Computed values

| crystal | system | functional | remark | total ionisation cross section σ$_{ion}$ for 500 eV electrons [Å²] | total ionisation cross section σ$_{ion}$ for 1000 eV electrons [Å²] |
|---|---|---|---|---|---|
| gaseous CF4 | name: carbon tetrafluoride | binary-encounter-Bethe (BEB) theory on G0W0 levels//ωB97X-D3(BJ) | not checked against measurements | 3.83 | 2.47 |